Calculated properties

r2SCAN+rVV10 run on bare copper(111), reaction HfCp2Cl2 → Hf(C5H5)2Cl* + Cl* (HfCp2Cl2 = dichlorobis(cyclopentadienyl)hafnium), 0.88 nm² supercell finished: Bader net atomic charge of the reacting Hf at the saddle point = 2.06 e, Bader net atomic charge of the reacting Cl at the saddle point = -0.63 e